Simulation summary

Q: What does r²SCAN+rVV10 give for the previously adsorbate-free (10-10) face of AlN loaded with 9.7 HF per square nanometer (lateral cell area of 0.93 nm²) (remark: a rebuilt layer, which a real surface needn't reach)?
A: The HOMO level of the slab's upper half relative to vacuum is -6.84 eV and the lowest unoccupied eigenvalue of the upper half of the slab, aligned to the vacuum level is -2.06 eV.

Task: estimate the r²SCAN+rVV10 result for an originally pristine β-phase Si3N4(10-10) surface that has adsorbed 0.8 HF per square nanometer (lateral cell area of 1.32 nm²) (remark: a rebuilt layer, which a real surface needn't reach).
Answer: HOMO level of the slab's upper half relative to vacuum -5.30 eV and lowest unoccupied eigenvalue of the upper half of the slab, aligned to the vacuum level -3.19 eV

Task: estimate the r²SCAN+rVV10 result for initially bare amorphous Al2O3, after replacing 7.2 O per nm² by 2 Cl each (1.11 nm² cell) (remark: a rebuilt layer, which a real surface needn't reach; one patch of a glass that a learned potential made).
Answer: HOMO level of the slab's upper half relative to vacuum -8.34 eV and lowest unoccupied eigenvalue of the upper half of the slab, aligned to the vacuum level -3.55 eV

Q: What does r²SCAN+rVV10 give for rearranged bare β-Ga2O3(010) after HCl adsorption to a coverage of 10.2 nm⁻² (lateral cell area of 1.37 nm²) (remark: a rebuilt layer, which a real surface needn't reach)?
A: The HOMO level of the slab's upper half relative to vacuum is -7.93 eV and the lowest unoccupied eigenvalue of the upper half of the slab, aligned to the vacuum level is -3.97 eV.

Q: What does r²SCAN+rVV10 give for initially bare monoclinic HfO2(-111), after adsorbing 10.7 HF per nm² (1.31 nm² cell) (remark: a rebuilt layer, which a real surface needn't reach)?
A: The HOMO level of the slab's upper half relative to vacuum is -7.81 eV and the lowest unoccupied eigenvalue of the upper half of the slab, aligned to the vacuum level is -2.93 eV.

Task: estimate the HSE06//r²SCAN+rVV10 result for Si0.5Ge0.5(100), with OH on each dimer's Si and H on its Ge, on alternate sides of the row, after replacing 2.4 OH per nm² by Cl (1.23 nm² cell) (remark: one random arrangement of the alloy; r2SCAN+rVV10 missed its lab check on level shifts).
Answer: HOMO level of the slab's upper half relative to vacuum -5.65 eV and lowest unoccupied eigenvalue of the upper half of the slab, aligned to the vacuum level -3.88 eV

Q: What does HSE06//r²SCAN+rVV10 give for initially bare (110)-oriented rutile SnO2 after replacement of 4.7 × 10¹⁴ O atoms/cm² with 2 Cl per atom removed (lateral cell area of 1.29 nm²) (remark: sensitive to the slab's thickness)?
A: The HOMO level of the slab's upper half relative to vacuum is -7.24 eV and the lowest unoccupied eigenvalue of the upper half of the slab, aligned to the vacuum level is -5.61 eV.

Q: What does r²SCAN+rVV10 give for initially bare (110)-oriented rutile TiO2 after replacement of 2.6 × 10¹⁴ O atoms/cm² with 2 Cl per atom removed (lateral cell area of 1.15 nm²) (remark: a rebuilt layer, which a real surface needn't reach; sensitive to the slab's thickness)?
A: The HOMO level of the slab's upper half relative to vacuum is -8.24 eV and the lowest unoccupied eigenvalue of the upper half of the slab, aligned to the vacuum level is -6.00 eV.

Q: What does r²SCAN+rVV10 give for the (0001) surface of GaN, three quarters of its topmost gallium atoms capped by NH2 and the remainder by NH3, after exchanging 1.0 NH2 per square nanometer for fluorine (lateral cell area of 1.05 nm²) (remark: the polar slab has an unscreened field)?
A: The HOMO level of the slab's upper half relative to vacuum is -5.48 eV and the lowest unoccupied eigenvalue of the upper half of the slab, aligned to the vacuum level is -1.97 eV.

Task: estimate the r²SCAN+rVV10 result for the originally adsorbate-free (111) facet of bixbyite In2O3 after an uptake of 6.8 HBr per nm² (lateral cell area of 1.78 nm²) (remark: a rebuilt layer, which a real surface needn't reach).
Answer: HOMO level of the slab's upper half relative to vacuum -7.54 eV and lowest unoccupied eigenvalue of the upper half of the slab, aligned to the vacuum level -5.11 eV

Task: estimate the HSE06//r²SCAN+rVV10 result for initially bare Si(100), with buckled dimers (p(2×2)), after adsorbing 8.5 Br per nm² (1.18 nm² cell) (remark: a rebuilt layer, which a real surface needn't reach; r2SCAN+rVV10 missed its lab check on level shifts).
Answer: HOMO level of the slab's upper half relative to vacuum -6.33 eV and lowest unoccupied eigenvalue of the upper half of the slab, aligned to the vacuum level -4.84 eV

Q: What does HSE06//r²SCAN+rVV10 give for initially clean amorphous InGaZnO4 with 6.0 O atoms per nm² replaced by S (lateral cell area of 1.16 nm²) (remark: a rebuilt layer, which a real surface needn't reach; one patch of a glass that a learned potential made)?
A: The HOMO level of the slab's upper half relative to vacuum is -7.25 eV and the lowest unoccupied eigenvalue of the upper half of the slab, aligned to the vacuum level is -4.80 eV.